Simulation summary

compound & symmetry & theory & result \\
\hline
Au$_2$Pd$_4$Sn & P1, triclinic & r2SCAN & states at Fermi level with spin-orbit coupling 0.33 per eV per atom \\
ZnAl$_2$Se$_4$ (zinc aluminum selenide) & I$\bar{4}$, tetragonal & r2SCAN & elastic constant (C16) 0.8 GPa \\
Cs3ThPu2Se6 & C2/m & r²SCAN+rVV10 & plasma frequency 0.52 eV; rms Fermi velocity 0.63 ×10⁵ m/s; resistivity times mean free path 133 ×10⁻¹⁶ Ω m²; lowest plasma frequency 0.31 eV; highest plasma frequency 0.65 eV; resistivity times mean free path along best axis 79.0 ×10⁻¹⁶ Ω m² \\
Sb$_2$SnSr & I4/mcm, tetragonal & r²SCAN+rVV10 & field gradient Vzz (Sb) -36.3 ×10²¹ V/m²; field gradient's asymmetry (Sb) 0.32; quadrupole coupling size (Sb) 477 MHz; highest NQR line (Sb) 140 MHz \\
Au$_4$Ge$_2$Sr & C2/m, monoclinic & r2SCAN & resistivity times mean free path along worst axis 45.3 ×10⁻¹⁶ Ω m² \\
K$_2$P$_2$Si & Ibam, orthorhombic & r²SCAN+rVV10 & hole mass (along c) 0.46 m_e; hole mass (along b) 2.2 m_e; hole mass (along a) 8.1 m_e \\
AsLa$_6$P$_3$S$_2$ & C2/m, monoclinic & r²SCAN+rVV10 & electrons per atom (filled shells, La 5d) 1.9; electrons per atom (filled shells, La 4f) 0.2; band centre from the Fermi level (filled shells, La 4f) -2.30 eV; electrons per atom (filled shells, As 4s) 1.5; band centre from the Fermi level (filled shells, As 4s) -10.29 eV; electrons per atom (filled shells, As 4p) 3.8 \\
AlFeNiTa & F$\bar{4}$3m, cubic & r2SCAN & log moment slope with log volume 0.69; hydrostatic bulk modulus 202 GPa \\
La3Au3Zn8 & Immm & r2SCAN & states at Fermi level with spin-orbit coupling 0.50 per eV per atom \\
Zr2Co2Ir2ZnAl & P-4m2 & r2SCAN & plasma frequency 3.76 eV; rms Fermi velocity 5.27 ×10⁵ m/s; resistivity times mean free path 19.3 ×10⁻¹⁶ Ω m²; lowest plasma frequency 3.73 eV; highest plasma frequency 3.82 eV; resistivity times mean free path along best axis 19.2 ×10⁻¹⁶ Ω m² \\
Ba2SrCaAg & P4/mmm & r2SCAN & volume 52 Å³ per atom \\
Co$_2$NiO$_6$Rh & R3, rhombohedral & r²SCAN+U & formation energy -1.1 eV per atom \\